free-standing (100)-oriented anatase TiO2 film (I41/amd, 8 cation layers thick), cell: 2×1, cell area: 72 Å², NH3 uptake: 4 per face per cell by one-shot HSE06 on r2SCAN+rVV10 orbitals and geometries (remark: this method missed its lab check; sensitive to the arrangement of H; the k-mesh can miss a band edge) => bulk-referenced ionization potential (average of the two surfaces) 5.57 eV
free-standing Hf0.5Zr0.5O2 slab (parent phase: antipolar orthorhombic Pbca, orientation: (100), cation layers: 6), top and bottom each with 1 extra O as peroxide per 27 Å² cell, alternating atomic layers of Hf and Zr, (hkl) in the 10.0 × 5.2 × 5.1 Å setting by one-shot HSE06 on r2SCAN+rVV10 orbitals and geometries (remark: not checked against measurements; the k-mesh can miss a band edge) => E_vac − E_VBM averaged over both surfaces 8.10 eV, electron affinity averaged over both surfaces 2.66 eV, calculated E_g (counting any surface states) 5.44 eV
slab model of the tetragonal Hf0.5Zr0.5O2 (101) surface (P42/nmc, free-standing, 6 cation layers), indexed on a 3.6 × 3.6 × 5.2 Å cell, Hf and Zr in alternate planes, with 2 H2O taken up on each face, doped with 2 Y for Hf and 1 O vacancy per 45 Å² cell, dopants in the outermost cation layer at the face with the higher vacuum level before doping by r2SCAN+rVV10 (remark: not checked against measurements; sensitive to the arrangement of H; the k-mesh can miss a band edge) => surface ionization energy, face with the higher undoped-film vacuum level 5.57 eV, IE on the side of the slab with the lower vacuum level before doping 6.90 eV, EA of the face with the higher vacuum level before doping 0.93 eV, EA on the side with the lower vacuum level before dopant incorporation 2.26 eV, calculated E_g (counting any surface states) 4.64 eV
unsupported 6-cation-layer (100) slab cleaved from ferroelectric o-Hf0.5Zr0.5O2 (Pca21), polarization along c, Hf and Zr in alternating planes, 1×2 cell, clean surfaces, 1 Mg substituting for Hf and 1 O vacancy per 51 Å² cell, dopants in the central layers by r2SCAN+rVV10 (remark: not checked against measurements; the doped film is only metastable; the k-mesh can miss a band edge) => surface ionization energy, face with the higher undoped-film vacuum level 7.57 eV, IE on the side of the slab with the lower vacuum level before doping 7.63 eV, EA of the face with the higher vacuum level before doping 3.44 eV, EA on the side with the lower vacuum level before dopant incorporation 3.50 eV, calculated E_g (counting any surface states) 4.13 eV
slab model of the monoclinic HfO2 (001) surface (P21/c, free-standing, 6 cation layers), (2×1) slab cell, clean, 2 Lu-for-Hf substitution and 1 V_O per 53 Å² surface unit cell, dopants in the surface cation plane by one-shot HSE06 on r2SCAN+rVV10 orbitals and geometries (remark: not checked against measurements; the k-mesh can miss a band edge; 4f levels left out) => IE (dopant-side face) 7.63 eV, ionisation potential of the surface furthest from the dopants 8.03 eV, electron affinity χ on the dopant side 2.37 eV, electron affinity (EA) at the face farther from the dopants 2.77 eV, calculated E_g (counting any surface states) 5.26 eV
unsupported 6-cation-layer (010) slab cleaved from ferroelectric o-Hf0.5Zr0.5O2 (Pca21), polarization along c, Hf and Zr in alternating planes, 2×1 cell, clean surfaces, 2 La substituting for Hf and 1 O vacancy per 53 Å² cell, dopants in the central layers by r2SCAN+rVV10 (remark: not checked against measurements; the doped film is only metastable; the k-mesh can miss a band edge) => ionization energy of the surface with the higher vacuum level 8.08 eV, ionization energy of the surface with the lower vacuum level 7.41 eV, electron affinity χ on the side with the higher vacuum level 4.84 eV, E_vac − E_CBM on the side where the vacuum level is lower 4.16 eV, calculated E_g (counting any surface states) 3.25 eV
a free-standing (001) film of 6 cation layers cut from antipolar orthorhombic (Pbca) ZrO2, indexed on a 10.1 × 5.3 × 5.1 Å cell, bare, doped with 2 La for Zr and 1 O vacancy per 53 Å² cell, dopants in the middle layers by one-shot HSE06 on r2SCAN+rVV10 orbitals and geometries (remark: not checked against measurements; the doped film is only metastable; the k-mesh can miss a band edge) => ionization energy of the surface with the higher vacuum level 7.79 eV, ionization energy of the surface with the lower vacuum level 7.30 eV, electron affinity χ on the side with the higher vacuum level 2.97 eV, E_vac − E_CBM on the side where the vacuum level is lower 2.49 eV, calculated E_g (counting any surface states) 4.82 eV
substrate-free cubic CeO2 film (Fm-3m fluorite phase, (111) orientation, 6 cation layers), (1×2) slab cell, clean, 2 Y-for-Ce substitution and 1 V_O per 102 Å² surface unit cell, dopants in the surface cation plane by one-shot HSE06 on r2SCAN+rVV10 orbitals and geometries (remark: not checked against measurements; the k-mesh can miss a band edge) => IE (dopant-side face) 6.80 eV, ionisation potential of the surface furthest from the dopants 7.11 eV
unsupported 6-cation-layer (001) slab cleaved from ferroelectric o-ZrO2 (Pca21), polar axis [001], 2 NH3 added to each side of the 27 Å² surface cell, positive and negative refer to the as-cut polarization by one-shot HSE06 on r2SCAN+rVV10 orbitals and geometries (remark: not checked against measurements; the film left that phase as it relaxed, and what it became depends on the search; sensitive to the arrangement of H; the k-mesh can miss a band edge) => IP of the P+ surface 5.12 eV, E_vac − E_VBM at the negative polar surface 5.12 eV
slab model of the tetragonal Hf0.5Zr0.5O2 (101) surface (P42/nmc, free-standing, 6 cation layers), Miller indices for a 3.6 × 3.6 × 5.2 Å cell, alternating Hf and Zr planes, unpassivated, 2 Sm_Hf + 1 V_O per 45 Å² cell, dopants in the surface cation layer by r2SCAN+rVV10 (remark: not checked against measurements; the doped film is only metastable; the k-mesh can miss a band edge; 4f levels left out) => IE (dopant-side face) 6.90 eV, ionisation potential of the surface furthest from the dopants 7.12 eV, electron affinity χ on the dopant side 2.55 eV, electron affinity (EA) at the face farther from the dopants 2.77 eV, calculated E_g (counting any surface states) 4.35 eV
freestanding (100)-oriented rutile GeO2 (P42/mnm) film 6 cation layers thick, cell: 2×2, cell area: 51 Å², HF uptake: 3 per face per cell by one-shot HSE06 on r2SCAN+rVV10 orbitals and geometries (remark: not checked against measurements; sensitive to the arrangement of H; the k-mesh can miss a band edge) => ionization energy of the surface with the higher vacuum level 9.43 eV, ionization energy of the surface with the lower vacuum level 8.90 eV, electron affinity χ on the side with the higher vacuum level 5.35 eV, E_vac − E_CBM on the side where the vacuum level is lower 4.82 eV, calculated E_g (counting any surface states) 4.08 eV
slab model of the tetragonal ZrO2 (101) surface (P42/nmc, free-standing, 6 cation layers), indexed on a 3.6 × 3.6 × 5.2 Å cell, clean surfaces, 1 Y substituting for Zr and 1 interstitial H per 45 Å² cell, dopants in the surface cation layer by r2SCAN+rVV10 (remark: not checked against measurements; the k-mesh can miss a band edge) => IE (dopant-side face) 5.87 eV, ionisation potential of the surface furthest from the dopants 7.14 eV, electron affinity χ on the dopant side 1.65 eV, electron affinity (EA) at the face farther from the dopants 2.91 eV, calculated E_g (counting any surface states) 4.23 eV
freestanding AlN thin film with (0001) orientation and 6 cation layers derived from the wurtzite structure (P63mc), 2×2 cell, with 1 × (Cl⁻ added on the positive face and H⁺ added on the negative face) per 33 Å² cell, faces named by its polarization as cut by one-shot HSE06 on r2SCAN+rVV10 orbitals and geometries (remark: not checked against measurements; the film left that phase as it relaxed, and what it became depends on the search; sensitive to the arrangement of H; the k-mesh can miss a band edge) => IP of the P+ surface 8.37 eV, E_vac − E_VBM at the negative polar surface 4.39 eV, χ (P⁺ surface) 5.11 eV, electron affinity (EA) on the face with negative polarisation charge 1.12 eV, calculated E_g (counting any surface states) 3.26 eV
freestanding corundum-type Al2O3 (α phase, R-3c) nanosheet with (0001) faces and a thickness of 7 cation layers, p(2×2), bare surfaces, 1 Sc_Al per 78 Å² cell in the top cation layer, hkl on a = 4.8, b = 4.8, c = 13.0 Å by r2SCAN+rVV10 (remark: not checked against measurements; the k-mesh can miss a band edge) => IE (dopant-side face) 5.69 eV, ionisation potential of the surface furthest from the dopants 6.63 eV, electron affinity χ on the dopant side 1.23 eV, electron affinity (EA) at the face farther from the dopants 2.16 eV, calculated E_g (counting any surface states) 4.46 eV
slab model of the monoclinic ZrO2 (-111) surface (P21/c, free-standing, 6 cation layers), clean surfaces, co-doped with 1 Ta_Zr and 1 N_O in a 44 Å² lateral cell, dopants in the second cation layer by one-shot HSE06 on r2SCAN+rVV10 orbitals and geometries (remark: not checked against measurements; the k-mesh can miss a band edge) => IE (dopant-side face) 7.52 eV, ionisation potential of the surface furthest from the dopants 7.40 eV, electron affinity χ on the dopant side 2.62 eV, electron affinity (EA) at the face farther from the dopants 2.50 eV, calculated E_g (counting any surface states) 4.90 eV
slab model of the tetragonal ZrO2 (101) surface (P42/nmc, free-standing, 6 cation layers), Zn in the cation layer nearest the surface, 1 Zn-for-Zr substitution and 1 missing O per 45 Å² cell, nothing adsorbed, axes of the 3.6 × 3.6 × 5.2 Å cell by r2SCAN+rVV10 (remark: not checked against measurements; the doped film is only metastable; the k-mesh can miss a band edge) => IE (dopant-side face) 6.53 eV, ionisation potential of the surface furthest from the dopants 6.53 eV, electron affinity χ on the dopant side 2.87 eV, electron affinity (EA) at the face farther from the dopants 2.87 eV, calculated E_g (counting any surface states) 3.66 eV
slab model of the monoclinic ZrO2 (-111) surface (P21/c, free-standing, 6 cation layers), with 2 H2O taken up on each face, doped with 1 Ge for Zr per 44 Å² cell, dopants in the outermost cation layer by one-shot HSE06 on r2SCAN+rVV10 orbitals and geometries (remark: not checked against measurements; sensitive to the arrangement of H; the k-mesh can miss a band edge) => IE (dopant-side face) 6.92 eV, ionisation potential of the surface furthest from the dopants 7.35 eV, electron affinity χ on the dopant side 1.49 eV, electron affinity (EA) at the face farther from the dopants 1.92 eV, calculated E_g (counting any surface states) 5.43 eV
slab model of the tetragonal HfO2 (101) surface (P42/nmc, free-standing, 6 cation layers), indexed on a 3.6 × 3.6 × 5.2 Å cell, with 2 H2O taken up on each face, doped with 2 Al for Hf and 1 O vacancy per 45 Å² cell, dopants in the second cation layer at the face with the lower vacuum level before doping by one-shot HSE06 on r2SCAN+rVV10 orbitals and geometries (remark: not checked against measurements; includes the doped film's leaving its phase; sensitive to the arrangement of H; the k-mesh can miss a band edge) => surface ionization energy, face with the higher undoped-film vacuum level 7.72 eV, IE on the side of the slab with the lower vacuum level before doping 5.07 eV, EA of the face with the higher vacuum level before doping 3.75 eV, EA on the side with the lower vacuum level before dopant incorporation 1.10 eV, calculated E_g (counting any surface states) 3.97 eV
slab model of the monoclinic HfO2 (111) surface (P21/c, free-standing, 6 cation layers), 2 substitutional Gd (Hf site, central layers) and 1 V_O per 49 Å² supercell, clean slab by one-shot HSE06 on r2SCAN+rVV10 orbitals and geometries (remark: not checked against measurements; the k-mesh can miss a band edge; 4f levels left out) => ionization energy of the surface with the higher vacuum level 7.93 eV, ionization energy of the surface with the lower vacuum level 7.69 eV, electron affinity χ on the side with the higher vacuum level 2.72 eV, E_vac − E_CBM on the side where the vacuum level is lower 2.48 eV, calculated E_g (counting any surface states) 5.21 eV
unsupported 6-cation-layer (001) slab cleaved from ferroelectric o-Hf0.5Zr0.5O2 (Pca21), polar axis c, Hf and Zr in alternate planes, 1×2 cell, with 2 × (OH⁻ added on the positive face and H⁺ added on the negative face), doped with 1 Ce for Hf per 53 Å² cell, dopants in the middle layers by one-shot HSE06 on r2SCAN+rVV10 orbitals and geometries (remark: not checked against measurements; sensitive to the arrangement of H; the k-mesh can miss a band edge) => IP of the P+ surface 7.59 eV, E_vac − E_VBM at the negative polar surface 6.49 eV, χ (P⁺ surface) 2.64 eV, electron affinity (EA) on the face with negative polarisation charge 1.54 eV, calculated E_g (counting any surface states) 4.95 eV
unsupported 6-cation-layer (100) slab cleaved from ferroelectric o-Hf0.5Zr0.5O2 (Pca21), polar axis c, Hf and Zr in alternate planes, 1×2 cell, bare, doped with 1 Ta for Hf and 1 N for O per 51 Å² cell, dopants in the outermost cation layer at the face with the lower vacuum level before doping by r2SCAN+rVV10 (remark: not checked against measurements; the doped film is only metastable; the k-mesh can miss a band edge) => surface ionization energy, face with the higher undoped-film vacuum level 7.58 eV, IE on the side of the slab with the lower vacuum level before doping 7.14 eV, EA of the face with the higher vacuum level before doping 4.14 eV, EA on the side with the lower vacuum level before dopant incorporation 3.70 eV, calculated E_g (counting any surface states) 3.45 eV
unsupported 6-cation-layer (001) slab cleaved from ferroelectric o-Hf0.5Zr0.5O2 (Pca21), P along c, Hf and Zr in alternate planes, 1×2 periodicity, 2 OH⁻ on the positive polar surface and 2 H⁺ on the negative polar surface, doping 1 Ba_Hf and 1 V_O per 53 Å², dopant sites in the top cation layer of the negative polar surface by one-shot HSE06 on r2SCAN+rVV10 orbitals and geometries (remark: not checked against measurements; sensitive to the arrangement of H; the k-mesh can miss a band edge) => IP of the P+ surface 7.54 eV, E_vac − E_VBM at the negative polar surface 7.11 eV, χ (P⁺ surface) 2.20 eV, electron affinity (EA) on the face with negative polarisation charge 1.77 eV, calculated E_g (counting any surface states) 5.34 eV
freestanding (001)-oriented film of θ-phase Al2O3 (C2/m, 6 cation layers thick), indexed with a = 11.8 Å, b = 2.9 Å, c = 5.6 Å, no adsorbates by r2SCAN+rVV10 (remark: the same calculation in HSE06 missed its lab check; the k-mesh can miss a band edge) => bulk-referenced ionization potential (average of the two surfaces) 10.13 eV
free-standing ZrO2 slab (parent phase: antipolar orthorhombic Pbca, orientation: (001), cation layers: 6), indexing cell: 10.1 × 5.3 × 5.1 Å, surfaces: bare, defects per 53 Å² cell: 2 Gd_Zr and 1 V_O, dopant position: second cation layer by one-shot HSE06 on r2SCAN+rVV10 orbitals and geometries (remark: not checked against measurements; the k-mesh can miss a band edge; 4f levels left out) => IE (dopant-side face) 8.56 eV, ionisation potential of the surface furthest from the dopants 7.46 eV, electron affinity χ on the dopant side 3.78 eV, electron affinity (EA) at the face farther from the dopants 2.68 eV, calculated E_g (counting any surface states) 4.78 eV
a free-standing (001) film of 4 cation layers cut from polar orthorhombic (Pca21) HfO2, polar axis c, 1×2 cell, with 1 × (O²⁻ added on the positive face and O²⁻ taken off on the negative face) per 52 Å² cell by r2SCAN+rVV10 (remark: the same calculation in HSE06 missed its lab check; it may have no barrier to the lower form; only metastable; the k-mesh can miss a band edge) => ionisation energy I from bulk E_v at the surface with positive bound charge 7.29 eV, ionization energy (IE) from the bulk VBM at the face with negative polarization charge 8.17 eV
freestanding (110)-oriented rutile TiO2 (P42/mnm) film 6 cation layers thick, dopants in the surface cation layer: 1 La for Ti and 1 interstitial H in a bare 2×1 cell of 38 Å² by r2SCAN+rVV10 (remark: not checked against measurements; the k-mesh can miss a band edge) => IE (dopant-side face) 4.95 eV, ionisation potential of the surface furthest from the dopants 7.65 eV, electron affinity χ on the dopant side 2.61 eV, electron affinity (EA) at the face farther from the dopants 5.31 eV, calculated E_g (counting any surface states) 2.34 eV
substrate-free (11-20) slab of 12 cation planes cut from hexagonal La2O3 (space group P-3m1), indexed with a = 3.9 Å, b = 3.9 Å, c = 6.1 Å, no adsorbates by r2SCAN+rVV10 (remark: the same calculation in HSE06 missed its lab check; the k-mesh can miss a band edge) => bulk-referenced ionization potential (average of the two surfaces) 4.36 eV
unsupported 6-cation-layer (100) slab cleaved from ferroelectric o-HfO2 (Pca21), polar axis c, 1×2 cell, bare, 1 Ta for Hf and 1 N for O per 51 Å² cell, dopants in the outermost cation layer by one-shot HSE06 on r2SCAN+rVV10 orbitals and geometries (remark: not checked against measurements; the k-mesh can miss a band edge) => IE (dopant-side face) 8.08 eV, ionisation potential of the surface furthest from the dopants 8.34 eV, electron affinity χ on the dopant side 3.11 eV, electron affinity (EA) at the face farther from the dopants 3.37 eV, calculated E_g (counting any surface states) 4.97 eV
slab model of the monoclinic Hf0.5Zr0.5O2 (001) surface (P21/c, free-standing, 6 cation layers), Hf–Zr plane-alternated film, 2×1 periodicity, bare, 2 Nd_Hf and 1 V_O per cell of area 53 Å², dopants in the surface cation layer on the lower-vacuum-level side of the undoped film by one-shot HSE06 on r2SCAN+rVV10 orbitals and geometries (remark: not checked against measurements; includes a lasting rearrangement of the host; the k-mesh can miss a band edge; 4f levels left out) => surface ionization energy, face with the higher undoped-film vacuum level 8.86 eV, IE on the side of the slab with the lower vacuum level before doping 6.95 eV, EA of the face with the higher vacuum level before doping 3.56 eV, EA on the side with the lower vacuum level before dopant incorporation 1.65 eV, calculated E_g (counting any surface states) 5.30 eV
free-standing GaN(110) film, zinc blende (F-43m), 10 cation layers, planes indexed in a 4.5 × 4.5 × 4.5 Å lattice, (2×2) surface mesh, loading of 3 H2O/57 Å² on each face by r2SCAN+rVV10 (remark: not checked against measurements; sensitive to the arrangement of H; the k-mesh can miss a band edge) => E_vac − E_VBM averaged over both surfaces 5.79 eV, electron affinity averaged over both surfaces 3.66 eV, calculated E_g (counting any surface states) 2.13 eV
slab model of the tetragonal ZrO2 (101) surface (P42/nmc, free-standing, 6 cation layers), indexing cell: 3.6 × 3.6 × 5.2 Å, surfaces: bare, defects per 45 Å² cell: 1 Ca_Zr and 1 V_O, dopant position: second cation layer by one-shot HSE06 on r2SCAN+rVV10 orbitals and geometries (remark: not checked against measurements; the k-mesh can miss a band edge) => IE (dopant-side face) 7.02 eV, ionisation potential of the surface furthest from the dopants 7.89 eV, electron affinity χ on the dopant side 1.54 eV, electron affinity (EA) at the face farther from the dopants 2.40 eV, calculated E_g (counting any surface states) 5.48 eV
substrate-free (0001) slab of 6 cation planes cut from hexagonal La2O3 (space group P-3m1), indices on the 3.9×3.9×6.1 Å cell, (2×2) cell, no passivation, 1 substitutional Lu on La per 53 Å² supercell, dopants at mid-slab by r2SCAN+rVV10 (remark: not checked against measurements; the k-mesh can miss a band edge; 4f levels left out) => ionization energy of the surface with the higher vacuum level 5.72 eV, ionization energy of the surface with the lower vacuum level 5.49 eV, electron affinity χ on the side with the higher vacuum level 1.55 eV, E_vac − E_CBM on the side where the vacuum level is lower 1.31 eV, calculated E_g (counting any surface states) 4.18 eV